Calculated properties

AlCo₅Sc₁₂ (Immm) by DFT (r2SCAN) -> magnetic moment per atom 0.00 μB/atom
Ca₃H₁₂Rh₂ (P3̄m1) by r2SCAN + SOC -> valence-band spin splitting Δ_v 0.00 meV, α (VB spin splitting) 0.00 eV Å, spin-orbit-induced spin splitting in the conduction band 0.00 meV, spin-splitting coefficient α for conduction electrons 0.00 eV Å
Au₄La₂SbSn (P3̄m1) by DFT (r2SCAN) -> total DOS at the Fermi energy calculated with SOC 0.37 per eV per atom
AgO₈RbSe₂ (C2/m) by DFT (r2SCAN) -> r2SCAN band gap before spin-orbit correction 1.08 eV
AuInSn (P42/mmc) by DFT (r2SCAN) -> minimum gold–indium bond distance d_min 2.88 Å, minimum gold–tin bond distance d_min 2.88 Å
C3H4ON2S (P-1) by r2SCAN+rVV10 -> calculated direct band gap deformation potential ∂E_g,dir/∂ln V 2.21 eV, bulk modulus (K) 12.3 GPa
Bi₂SeTeY₄ (P2/m) by r2SCAN+rVV10 -> B_0 67 GPa
Mn3O4 (I41/a) by r2SCAN+U -> bandgap pressure coefficient α_P -2.5 meV/GPa, calculated derivative of the band gap with respect to ln V 0.39 eV, calculated direct band gap deformation potential ∂E_g,dir/∂ln V 0.33 eV, normalized volume derivative of the magnetic moment, (V/M)(dM/dV) 0.22, bulk modulus (K) 160 GPa [observed: Mn3O4 (I41/amd): bulk modulus 137.4 GPa]
Cu3Au4Ga (Cmmm) by DFT (r2SCAN) -> mean ε2 over 800–2500 nm (interband only, no Drude term) 44
CoGaHo (Pnma) by DFT (r2SCAN) -> elastic stiffness C11 139 GPa, elastic stiffness C12 41.9 GPa, elastic stiffness C13 54.3 GPa, elastic stiffness C22 182 GPa, elastic stiffness C23 64.3 GPa, elastic stiffness C33 118 GPa
GaSeY₂ (Cmcm) by DFT (r2SCAN) -> B_0 78 GPa
Co₄Si₇Ta₄ (I4/mmm) by DFT (r2SCAN) -> magnetic moment per atom 0.00 μB/atom
Ni(NH₃)₄(SCN)₂ (C2/m) by r2SCAN+rVV10 -> conduction-band effective mass 5.30 m_e
CoMn2S4 (Fd-3m) by DFT (r2SCAN) -> formation energy from the elements -0.83 eV atom⁻¹
Ga₃MgTi₅ (P6₃/mcm) by DFT (r2SCAN) -> average Bader volume of Mg 6.2 Å^3, average Bader volume of Ti 13.0 Å^3, average Bader volume of Ga 25.0 Å^3
InMg₂NaSe₄ (I4̄2m) by r2SCAN+rVV10 -> cell volume per atom 27.9 Å³ per atom